DFT results

According to PET-OMat-S+D3(BJ) (machine-learned potential), SbH in Ama2 (remark: without LO-TO splitting) has a maximum zone-center phonon frequency (no LO-TO splitting) of 1799 1/cm.

At the r2SCAN level, Cu2HgGeTe2SSe in Cm (remark: without LO-TO splitting) shows a maximum zone-center phonon frequency (no LO-TO splitting) of 317 1/cm.

At the r2SCAN level, YAgSe2 in C2/m (+1% biaxial strain in the (010) plane) (remark: without LO-TO splitting) shows a maximum zone-center phonon frequency (no LO-TO splitting) of 201 1/cm.

At the r2SCAN+D3(BJ) level, S2 Te1 in C2 ([001], [010] shear strain component = +2.25%) (remark: doubtful: it relaxed to a cell whose proportions differ from the given one's by over 8%; without LO-TO splitting) shows a maximum zone-center phonon frequency (no LO-TO splitting) of 417 1/cm.